First-principles data

Calculations on a free-standing HfO₂ slab (parent phase: polar orthorhombic Pca21, orientation: (011), cation layers: 6) (P ∥ c, OH⁻(ads) on the P+ face and H⁺(ads) on the P− face, 1 of each per 37 Å² cell) with r2SCAN+rVV10 (remark: not checked against measurements) yield an average M–O_2c bond length on the positive polar face of 1.98 Å, a mean Bader charge of 2-coordinate oxygen at the positively polarised face of -1.25 e, an average M–O_3c bond length on the positive polar face of 2.09 Å, a mean Bader charge of 3-coordinate oxygen at the positively polarised face of -1.29 e, an average length of the bond from OH to its 1 coordinating metal ion at the positive polar termination of 1.93 Å and an average Bader charge qB of OH attached to 1 cation on the positively polarised face of -0.63 e.